Computed values

RS-DDH predicts that BaBi2O4 in No. 12 (biaxially strained by +2.4% in the (100) plane, cell otherwise fixed) has a theoretical direct band gap of 4.324 eV.
hybrid DFT (HSE06) predicts that cubic spinel trigermanium tetranitride has a theoretical bandgap of 3.47 eV.
hybrid DFT (HSE06) gives PtPdAgSi in No. 99 (remark: doubtful: it includes the strain energy of another functional's geometry) a heat of formation of -0.51 eV per atom.
DFT (r2SCAN) gives VPdAl2 in P4/mmm a heat of formation of -0.51 eV per atom.
MACE-MPA-0 (machine-learned potential) predicts that AgZn5 in No. 189 has a B0 of 72 GPa.
DFT-LDA predicts that Sr2Ca2Sb2S in No. 139 (keeping the Sr2Ca2Bi2S lattice) has a wavenumber of the lowest-lying optical phonon at the Brillouin zone centre (negative if imaginary) of 46.25 cm⁻¹.
DFT (r2SCAN) predicts that Ta10MoW in P-1 has a B0 of 214 GPa.
DFT (r2SCAN) gives HfSnO4 in No. 65 (under 6 GPa pressure) (remark: without LO-TO splitting) a highest optical phonon frequency at Γ of 817 cm⁻¹.
MN12-SX predicts that tetragonal silicon(IV) sulfide (+0.5% [100] uniaxial strain) has a theoretical bandgap of 4.17 eV.
B3LYP predicts that RbVI3 in No. 194 (remark: not the ground state; without LO-TO splitting) has a highest optical phonon frequency at Γ of 210 cm⁻¹.
DFT (PBEsol) predicts that Cd2Fe3Si in No. 166 (remark: without LO-TO splitting) has a highest optical phonon frequency at Γ of 416 cm⁻¹.
r2SCAN+SOC predicts that Nb2VBi in No. 123 has a mean density of states in a window of roughly ±0.4 eV centred on EF of 0.665 states/eV per atom.